Simulation summary

Formula	Symmetry	System	Method	Remark	Result
monoclinic ordered In0.5Ga1.5NSb	Cm, no. 8	(010) slab, 3.8 Å film	DFT-PBEsol	-	electron affinity 3.3 eV
rhombohedral Mg3Pd4Sb	R-3m, no. 166	neutral antimony vacancy, 32-atom cell, from the pure elements	rVV10	doubtful: it includes the strain energy of another functional's geometry	formation energy 1.4 eV
rhombohedral Ca3LaNi8	R3m, no. 160	neutral calcium vacancy (next to 1 Ca, 3 La and 12 Ni), 36-atom cell, from the pure elements	DFT-PBEsol	-	formation energy 0.6 eV
orthorhombic Ba2HgSb2	Cmc21, no. 36	(100) slab, 4.9 Å film	PET-OMat-S (machine-learned potential)	-	surface energy 0.4 J/m2
tetragonal ordered Cd0.25Hg0.5Zn0.25S	I-42m, no. 121	(100) slab, 14.3 Å film	DFT (LDA)	-	calculated band gap 0.6 eV
RbICl	P-1	(100) surface, 9.1 Å film	DFT-PBEsol	-	electron affinity 3.4 eV
YWO4	Cmmm	-	vdW-DF-C09	-	density of states within about 0.4 eV of the Fermi level 0.429 states/eV per atom
hexagonal Cu3Sn	P63/mmc, no. 194	tungsten dopant on a copper site, 1 in 18	r²SCAN+SOC	-	density of states within about 0.4 eV of the Fermi level 0.337 states/eV per atom
orthorhombic YIrSi	Pnma, no. 62	(010) slab, 8.4 Å film	r²SCAN+SOC	doubtful: it includes the strain energy of another functional's geometry	surface energy 1.8 J/m2
monoclinic ordered Mg0.125Zn0.875O	C2, no. 5	neutral zinc vacancy (site 1 of 4), 32-atom cell	DFT-HSE06	doubtful: the result may owe much to the strain of another method's geometry	calculated widest gap near the Fermi level 1.890 eV; calculated gap between filled and empty levels 0.305 eV
antiferroelectric potassium cyanide	-	oxygen dopant on a nitrogen site, 1 in 8	revM06	-	calculated widest gap near the Fermi level 4.863 eV; calculated gap between filled and empty levels 3.567 eV; net spin moment of the cell 1 μB; largest spin moment on one atom 0.310 μB
monoclinic ordered Cd0.75Zn0.25S0.25Se0.75	Pm, no. 6	gold dopant on a cadmium site (site 1 of 3), 1 in 12	r²SCAN+D4	-	substitution energy 2.4 eV
tetragonal Li2VF6	P42/mnm, no. 136	-	N12-SX	doubtful	calculated widest gap near the Fermi level 3.445 eV
HfPdCu	I4mm	(110) surface, 7.1 Å film	BEEF-vdW	doubtful: it includes the strain energy of another functional's geometry	surface energy 1.6 J/m2
monoclinic HfTi5N5	C2/m, no. 12	zirconium dopant on a titanium site (site 1 of 3), 10% Zr	PBEsol+DMFT	-	largest lasting moment of a d shell in the paramagnet 0.159 μB; largest instantaneous moment of a d shell 1.527 μB
Ca5Ag4Zn	-	slab cut parallel to the (101) plane, about 7 Å thick ({510} on the underlying cubic axes), with Li for the outermost Ag	DFT-r2SCAN	-	density of states within about 0.2 eV of the Fermi level 0.772 states/eV per atom
La8P3NS3	R-3m	Se substituting for P, 1 in 6	DFT-PBEsol	-	substitution energy -0.9 eV
Ca2NbN3	C2/c	(100) surface, 9.2 Å film	PET-OMat-S (machine-learned potential)	-	surface energy 1.1 J/m2
monoclinic ordered Cd0.2Zn0.8Se0.2Te0.8	Cm, no. 8	neutral tellurium vacancy (site 1 of 4), 30-atom cell	DFT-HSE06	-	calculated widest gap near the Fermi level 0.871 eV; calculated gap between filled and empty levels 0.871 eV
monoclinic Sc6SbSe5	C2/m, no. 12	(010) slab, 17.4 Å film	HSE12s	-	density of states within about 0.2 eV of the Fermi level 0.407 states/eV per atom
Na2TeI6	R-3	-	HSE06+D3	-	shear modulus (Hill average) 4.51 GPa; Young's modulus (Hill average) 11.29 GPa; elastic constant C11 21.15 GPa; elastic constant C12 6.69 GPa; elastic constant C13 3.33 GPa; elastic constant C33 7.98 GPa
FeCo2	C2/m	-	HSEsol	-	density of states within about 0.2 eV of the Fermi level 0.339 states/eV per atom; spin polarisation near the Fermi level -31.83 %; largest spin moment on one atom 3.130 μB
monoclinic Nb2W2Mo3	C2/m, no. 12	(100) slab, 5.0 Å film	DFT-r2SCAN	-	work function 4.0 eV
triclinic In3Si3PTe8	P1, no. 1	middle pair	r²SCAN+D3(BJ)-ATM	doubtful: the moment doesn't fit the electron count, so bands are partly filled on this k-mesh	net spin moment of the cell 0.729 μB; largest spin moment on one atom 0.047 μB
tetragonal LaYBC2	I4mm, no. 107	(100) slab, 7.5 Å film	DFT-r2SCAN	-	electron affinity 3.6 eV
rhombohedral CaHf4S8	R-3m, no. 166	chromium dopant on a hafnium site (site 1 of 2), 1 in 8	DFT-r2SCAN	-	density of states within about 0.4 eV of the Fermi level 0.322 states/eV per atom; spin polarisation near the Fermi level 23.17 %; net spin moment of the cell 3.707 μB; largest spin moment on one atom 3.446 μB
trigonal Hf3V2Se9Te	P3m1, no. 156	gallium dopant on a vanadium site (next to 6 Se), 1 in 6	HSE06+D3(BJ)	-	net spin moment of the cell 5.024 μB; largest spin moment on one atom 1.790 μB
BaCaNi4Ge2	P-6m2	(11-20) surface, 8.1 Å film	DFT-HSE06	doubtful	density of states within about 0.2 eV of the Fermi level 0.524 states/eV per atom
tetragonal Ti4AuAg	P4/mmm, no. 123	-	DFT-r2SCAN	-	lattice constant a 2.981 Å; lattice constant c 11.51 Å
monoclinic ordered PdTeSe0.5S0.5	P21, no. 4	neutral antisite sulfur on the tellurium sublattice (site 1 of 2), 24-atom cell	HSEsol+SOC	-	calculated widest gap near the Fermi level 0.567 eV; calculated gap between filled and empty levels 0.567 eV
α-V2O5	Pmmn	Na substituting for V, 1 in 8	DFT-r2SCAN	doubtful: it includes the strain energy of another functional's geometry	substitution energy 7.3 eV
monoclinic ordered Cd0.25Hg0.25Zn0.5S0.75Se0.25	Cm, no. 8	-	DFT-HSE06	-	volume 24 Å³/atom